Calculated properties

GaCuNiBa (R3m) was studied in r2SCAN meta-GGA, where its nearest-neighbour Ni–Ga distance equals 2.45 Å, its nearest-neighbour Cu–Ga distance equals 2.48 Å and its nearest-neighbour Ba–Ni distance equals 3.07 Å.

Within r2SCAN meta-GGA, Al8Sr14As3 (R-3) is found to have a density of electronic states at ε_F of 0.31 per eV per atom.

Within r2SCAN meta-GGA, ZnPd4Y5 (P4/mmm) is found to have an ε′(633 nm) of -5.5 and an optical dielectric constant (imaginary part, 633 nm) of 9.0.

Within r2SCAN meta-GGA, YMg2Au (Cmcm) is found to have a C44 of 27.3 GPa, a C55 of 56.6 GPa and a C66 of 34.6 GPa.